Calculated properties

r²SCAN+rVV10 predicts that ordered K0.75Na1.25BaO2 [P-3m1] has a heat of formation of -1.90 eV/atom.